Computed values

r2SCAN run on amorphous InGaZnO₄, In atom (bonded to 5 O and 1 H; to 6 O without the defect; 2.31 Å from the defect) at an O vacancy holding one H (charge -1; as H on metal; the missing O was bonded to 1 In, 2 Ga and 1 Zn; nearest metals Ga at 1.8 Å, Ga at 2.1 Å, In at 2.3 Å, Zn at 2.4 Å and In at 3.7 Å) (remark: such values missed their lab check, which had only other elements; a learned potential made the glass; metals trap two of the electrons, and in HSE06 such forms are almost never as stable as charge +1) finished: ¹¹⁵In nuclear quadrupole coupling constant (C_Q) = 246 MHz, quadrupolar asymmetry parameter ηQ = 0.86